r2SCAN gives B4Ca2Co2Ir3 (space group Fmmm) a formation energy per atom of -0.51 eV atom⁻¹.

r2SCAN gives Pt3Sb2 (space group P-3m1) a formation energy per atom of -0.30 eV atom⁻¹.

r2SCAN gives Mg7Zr (space group P-6m2) a formation energy per atom of 0.06 eV atom⁻¹.

r2SCAN gives Cu5GaSi (space group Cmcm) a formation energy per atom of -0.02 eV atom⁻¹.

r2SCAN+rVV10 gives F2HOP (space group Pbca) a formation energy per atom of -2.01 eV atom⁻¹.

r2SCAN predicts that Ti10AuSn6 (space group P-31m) has a formation energy per atom of -0.39 eV atom⁻¹.

r2SCAN predicts that As4MoV (space group Cm) has a formation energy per atom of -0.35 eV atom⁻¹.

r2SCAN gives BPt3 (space group P2221) a formation energy per atom of -0.24 eV atom⁻¹.

r2SCAN gives Zn2GaAl (space group C2/m) a formation energy per atom of 0.07 eV atom⁻¹.

r2SCAN gives Hf2NiGe2 (space group C2/m) a formation energy per atom of -0.73 eV atom⁻¹.

r2SCAN predicts that Co2IrMo (space group Amm2) has a formation energy per atom of -0.06 eV atom⁻¹.

r2SCAN predicts that Ba5Sb (space group C2/m) has a formation energy per atom of -0.47 eV atom⁻¹.

r2SCAN+rVV10 predicts that NaYbCl4 (space group P2/c) has a formation energy per atom of -2.32 eV atom⁻¹.

r2SCAN gives AcAuGe (space group P63/mmc) a formation energy per atom of -0.95 eV atom⁻¹.

r2SCAN predicts that CuIr6Ru (space group P4/mmm) has a formation energy per atom of 0.04 eV atom⁻¹.

r2SCAN gives CaFPRu (space group P4/nmm) a formation energy per atom of -2.24 eV atom⁻¹.

r2SCAN+rVV10 gives Sb2Sr2Te (space group I4/mmm) a formation energy per atom of -1.21 eV atom⁻¹.

r2SCAN+U gives O4PV (space group Cc) a formation energy per atom of -2.48 eV atom⁻¹.

r2SCAN predicts that NiTa2V3 (space group R-3m) has a formation energy per atom of -0.16 eV atom⁻¹.

r2SCAN gives Pb4FeSb6S14 (space group P21/c) a formation energy per atom of -0.44 eV atom⁻¹.

r2SCAN predicts that AgMgRh (space group P3m1) has a formation energy per atom of -0.20 eV atom⁻¹.

r2SCAN+rVV10 gives CaP15 (space group P-1) a formation energy per atom of -0.16 eV atom⁻¹.

r2SCAN+rVV10 gives Ge3ScTe6 (space group P21/m) a formation energy per atom of -0.32 eV atom⁻¹.

r2SCAN gives ordered Sr0.5Ca0.5Al2 (space group F-43m) a formation energy per atom of -0.31 eV atom⁻¹.

r2SCAN predicts that BiCHf2 (space group P63/mmc) has a formation energy per atom of -0.66 eV atom⁻¹.

r2SCAN+rVV10 gives CaPb4Te5 (space group I4/mmm) a formation energy per atom of -0.77 eV atom⁻¹.

r2SCAN predicts that LiBa3RuIrO9 (space group P63mc) has a formation energy per atom of -2.10 eV atom⁻¹.

r2SCAN+rVV10 gives RbCaAcCl6 (space group P-31c) a formation energy per atom of -2.69 eV atom⁻¹.

r2SCAN+rVV10 gives Cs2Dy2Se3S (space group P3m1) a formation energy per atom of -2.08 eV atom⁻¹.

r2SCAN predicts that C3Nb2Sc2 (space group C2/m) has a formation energy per atom of -0.68 eV atom⁻¹.

r2SCAN+rVV10 gives CuKPaSe4 (space group P21/m) a formation energy per atom of -1.21 eV atom⁻¹.

r2SCAN+rVV10 gives CsHfRbTe3 (space group C2/c) a formation energy per atom of -1.17 eV atom⁻¹.